Simulation summary

TiIr$_3$Al$_2$(10$\bar{1}$3) surface in P$\bar{3}$m1 by r2SCAN → vacuum work function 4.84 eV
CaPdBi in Pnma, (101) surface by the study of a molecule's splitting in DFT (r²SCAN, on a path from the gas that only a learned potential relaxed) (remark: on (101)) → r2SCAN H$_2$S(g) dissociative chemisorption barrier 0.00 eV